A C atom (in C5HF6O2; bonded to 3 F and C; one of 2 alike) of reacted hexafluoroacetylacetone (enol) (split into C5HF6O2 (on Ti) and H (on O)) on bare anatase TiO2(101) (coverage 0.86 per nm²) was studied in PBEsol ΔSCF on r2SCAN+rVV10 geometries (remark: not checked against measurements; other products may be lower), where its C 1s chemical shift relative to C bonded to 3 F and C in gas-phase Hhfac, mean of 2 such atoms equals -1.32 eV. A C atom (bonded to 3 H and Si; one of 3 alike) of intact adsorbed SiMe3Cl on hydroxylated (1̄11) surface of monoclinic HfO₂ (2.3 terminal OH/nm², 2.3 bridging OH/nm², 2.3 H₂O/nm²) (adsorbate coverage of 0.76 per nm²) was studied in PBEsol ΔSCF on r2SCAN+rVV10 geometries (remark: not checked against measurements), where its ΔEB(C 1s) relative to C bound to one Si and 3 H in gaseous (CH3)3SiCl equals -0.47 eV. A C atom (bonded to 3 H and C; C-C 1.52 Å) of intact adsorbed ZnEt2 on O(2×2)/Ru(0001) surface with hcp-site O at 1/4 ML coverage (adsorbate coverage of 0.57 per nm²) was studied in RPBE ΔSCF on r2SCAN+rVV10 geometries (remark: not checked against measurements; at best metastable, as a reacted form is lower), where its C 1s core-level shift vs. C bonded to 3 H and C in gaseous DEZ (adsorbate-free surface work function added) equals -1.40 eV. Within r2SCAN ΔSCF on r2SCAN+rVV10 geometries, a C atom (in C3H8N; bonded to 3 H and N) of reacted Zr(NEtMe)4 (split into C9H24N3Zr (on Mo and O) and C3H8N (on Mo)) on (110) surface of molybdenum with a 2×1 superstructure of oxygen in threefold hollows at half-monolayer coverage (adsorbate coverage of 0.55 per nm²) (remark: not checked against measurements; other products may be lower) is found to have a core-level C 1s binding-energy shift (relative to C bonded to 3 H and N in gaseous Zr(NEtMe)4, a mean over 4 such atoms, after adding the adsorbate-free surface's work function) of -0.73 eV, an initial-state part of the C 1s shift (relative to C bonded to 3 H and N in gaseous Zr(NEtMe)4, a mean over 4 such atoms, after adding the adsorbate-free surface's work function) of 1.51 eV and a final-state (screening) part of the C 1s shift (relative to C bonded to 3 H and N in gaseous Zr(NEtMe)4, a mean over 4 such atoms, after adding the adsorbate-free surface's work function) of -2.24 eV.